According to rev-vdW-DF2, orthorhombic ZnNiO4 (space group Amm2, No. 38) (in the unit cell of NiCdO4) has a net magnetization of 0.0 Bohr magnetons per atom.
At the GGA-PBE level, monoclinic ordered AlTe0.25Se0.5S0.25 (space group Cm, No. 8) shows a heat of formation of -0.4 eV atom⁻¹.
At the GGA-PBEsol level, rhombohedral Cu2Ni2Co (space group R3m, No. 160) (P = 15 GPa) shows a ΔV/V_0 of -6.103 %.
At the GGA-PBE level, hexagonal Cr3Ta7B8 (space group P6/mmm, No. 191) shows a net magnetization of 0.0 Bohr magnetons per atom.
According to SCAN, tetragonal PbGeSi14 (space group P-42m, No. 111) (remark: doubtful: it includes the strain energy of another functional's geometry) has a heat of formation of 0.1 eV atom⁻¹.
According to PET-OMat-S (machine-learned potential), an ultrathin sheet of ordered W0.5Mo0.5S2 (uniaxial strain of +3% in the sheet plane, transverse to the shortest primitive vector) has an energy difference ΔE with respect to the unstrained lattice of 9.511 meV per atom and a uniaxial stress as force per unit width (positive for tension) of 3.416 N/m.
At the PET-OMAD-S (machine-learned potential) level, tetragonal ZnAgLa2Sb4 (space group P-4m2, No. 115) shows a V/N of 25 Å^3/atom.
At the RPBE level, tetragonal Cu7Co2Fe3 (space group P-4m2, No. 115) (P = 8 GPa) shows a net magnetization of 0.9 Bohr magnetons per atom.